Computed values

According to DFT-r2SCAN, ZrTl₂TeO₆ [Fm3̄m, cubic] has a magnetic moment per atom of 0.00 Bohr magnetons per atom. According to DFT-HSE06, Cs₃TlTe₂O₆ [P3m1, trigonal] has a calculated direct gap E_g^dir of 3.32 eV, a crystallographic density D_x of 5.10 g/cc and an energy above the convex hull of competing phases of 31 meV atom⁻¹. At the r2SCAN+rVV10 level, HfSeI2 [Pnma] shows an electron effective mass m* of 0.90 m_0. According to DFT-r2SCAN, CoSrNaH₄ [I4̄m2, tetragonal] has a crystallographic density D_x of 3.16 g/cc, an energy above the convex hull of competing phases of 143 meV atom⁻¹ and a cohesive energy per atom of 2.72 eV per atom. According to r2SCAN+rVV10, SnCl₂·H₂O [P2₁2₁2₁, orthorhombic] has a cell volume per atom of 17.5 Å3/atom. At the r2SCAN+rVV10 level, Li2CaC6P [R3m] shows a formation energy per atom of -0.34 eV per atom. According to DFT-r2SCAN, PtNaB [P6₃/mmc, hexagonal] has a crystallographic density D_x of 7.52 g/cc, a cohesive energy per atom of 4.58 eV per atom and a DOS(E_F) of 0.286 per eV per atom. At the DFT-HSE06 level, Ca3UO6 [R-3] shows a calculated direct gap E_g^dir of 4.16 eV.